DFT results

GaN/In0.1875Al0.125Ga0.6875N on GaN(0001); HSE06 + spin-orbit coupling; conduction band offset of In<sub>0.1875</sub>Al<sub>0.125</sub>Ga<sub>0.6875</sub>N with respect to GaN: -0.349 eV; calculated E<sub>g</sub>(GaN): 3.22 eV; calculated E<sub>g</sub>(In<sub>0.1875</sub>Al<sub>0.125</sub>Ga<sub>0.6875</sub>N): 2.76 eV